We ran DFT (PBEsol) on HfTaTi2O8 in No. 47 ((001) biaxial strain, ε = +1%) and found that its net magnetic moment is 0.1 μB per atom.